monoclinic Cu3 Ir1 Zn1 (P2₁/m) by r2SCAN => ε′(633 nm) -4.7, imaginary relative permittivity (2nk) at 633 nm 21
CaPt2Si2 (I4/mmm) by r2SCAN => L* value 80, a* value -1, color parameter b* 20, metric chroma C*ab 20
Ba2PdBi2 (C2/m) by r2SCAN+rVV10 => formation energy from the elements -0.91 eV/atom
monoclinic In2 P2 S6 (Pc) by r2SCAN+rVV10 => hydrostatic pressure coefficient of the energy gap -234 meV/GPa, computed slope of Eg versus the natural logarithm of volume 4.09 eV, modulus of hydrostatic compression 17.5 GPa
K4CaSi3O9 (Ama2) by r2SCAN shifted to the HSE06 gap => absorption threshold for vertical transitions at α = 1 μm⁻¹ 6.81 eV, computed optical absorption onset relative to Eg 0.83 eV, absorption threshold for vertical transitions at α = 10 μm⁻¹ 7.83 eV, direct optical absorption coefficient α at λ = 589 nm 0.00 per μm, ideal solar cell efficiency for a 0.5 μm thick absorber with direct absorption only 0.0 %
Cu2Zn(PO4)(OH)3·2H2O (P21/c) by r2SCAN+U => computed band gap 2.48 eV
triclinic C₁₈H₂₀B₂F₆MnN₁₂Sb (P1̄) by r2SCAN+rVV10 => manganese 3d occupation number per atom 5.3, manganese 3d band centre (filled states only, valence band top at zero) -2.53 eV, antimony 5s occupation number per atom 0.6, antimony 5s band centre (filled states only, valence band top at zero) -10.64 eV, antimony 5p occupation number per atom 0.8, antimony 5p band centre (filled states only, valence band top at zero) -7.51 eV
rhombohedral Ca3 Na1 O6 Rh1 (R3̄c) by r2SCAN => zz component of the Na electric-field-gradient tensor in its principal axis system -1.42 ×10²¹ V/m², EFG asymmetry parameter η at the Na site 0.21, magnitude of e²qQ/h at the Na site 3.57 MHz, highest ν_NQR(Na) 1.80 MHz, zz component of the Ca electric-field-gradient tensor in its principal axis system -2.74 ×10²¹ V/m², EFG asymmetry parameter η at the Ca site 0.36